Simulation summary

[PBEsol+DMFT] VMo2CrO6 in R3, at 8 GPa: largest lasting moment of a d shell in the paramagnet = 0.379 μB, largest instantaneous moment of a d shell = 1.816 μB, mass enhancement of the quasiparticles = 1.411
[PBEsol+DMFT] Zr3MoSi2 in Fmm2: largest lasting moment of a d shell in the paramagnet = 0.129 μB, largest instantaneous moment of a d shell = 1.795 μB, mass enhancement of the quasiparticles = 1.043
[PBEsol+DMFT] Cr3Si in Fm-3m, +0.8% uniaxial strain along [001]: largest lasting moment of a d shell in the paramagnet = 0.651 μB, largest instantaneous moment of a d shell = 2.115 μB, mass enhancement of the quasiparticles = 1.653
[PBEsol+DMFT] α-titanium in P6₃/mmc, #194, -1% uniaxial strain along [11-20]: largest lasting moment of a d shell in the paramagnet = 0.150 μB, largest instantaneous moment of a d shell = 1.679 μB, mass enhancement of the quasiparticles = 1.216
[PBEsol+DMFT] TiIr₃ in R3̄m, #166: largest lasting moment of a d shell in the paramagnet = 0.043 μB, largest instantaneous moment of a d shell = 1.565 μB, mass enhancement of the quasiparticles = 1.015
[PBEsol+DMFT] LaRhSi₃ in I4mm, #107: largest lasting moment of a d shell in the paramagnet = 0.000 μB, largest instantaneous moment of a d shell = 1.152 μB, mass enhancement of the quasiparticles = 1.016
[PBEsol+DMFT] Ti₂VC₂N in C2/m, #12: largest lasting moment of a d shell in the paramagnet = 0.257 μB, largest instantaneous moment of a d shell = 1.754 μB, mass enhancement of the quasiparticles = 1.248
[PBEsol+DMFT] ScNb₂B₆ in P6/mmm, #191: largest lasting moment of a d shell in the paramagnet = 0.087 μB, largest instantaneous moment of a d shell = 1.674 μB, mass enhancement of the quasiparticles = 1.047
[PBEsol+DMFT] RhSb in P6₃/mmc, #194: largest lasting moment of a d shell in the paramagnet = 0.063 μB, largest instantaneous moment of a d shell = 1.137 μB, mass enhancement of the quasiparticles = 1.071
[PBEsol+DMFT] LiNbO3-type magnesium titanium trioxide, -1% biaxial strain in the (10-10) plane: largest lasting moment of a d shell in the paramagnet = 0.000 μB, largest instantaneous moment of a d shell = 1.171 μB
[PBEsol+DMFT] BaMgRh₂N₂ in P4/mmm, #123: largest lasting moment of a d shell in the paramagnet = 0.075 μB, largest instantaneous moment of a d shell = 1.213 μB, mass enhancement of the quasiparticles = 1.099
[PBEsol+DMFT] HfNb2MoO6 in R3: largest lasting moment of a d shell in the paramagnet = 1.465 μB, largest instantaneous moment of a d shell = 1.961 μB
[PBEsol+DMFT] Cs2MoF5 in P4/mmm, +1.5% biaxial strain in the (001) plane (remark: not the ground state): largest lasting moment of a d shell in the paramagnet = 2.853 μB, largest instantaneous moment of a d shell = 2.950 μB
[PBEsol+DMFT] Co₃Ni in Pm3̄m, #221, at 1.5 GPa: largest lasting moment of a d shell in the paramagnet = 0.925 μB, largest instantaneous moment of a d shell = 1.652 μB, mass enhancement of the quasiparticles = 2.539
[PBEsol+DMFT] NaRhF6 in R-3, -2.4% biaxial strain in the (0001) plane: largest lasting moment of a d shell in the paramagnet = 1.677 μB, largest instantaneous moment of a d shell = 2.037 μB
[PBEsol+DMFT] MnNi3S4 in P-43m, -2.25% biaxial strain in the (110) plane: largest lasting moment of a d shell in the paramagnet = 0.100 μB, largest instantaneous moment of a d shell = 1.979 μB, mass enhancement of the quasiparticles = 1.340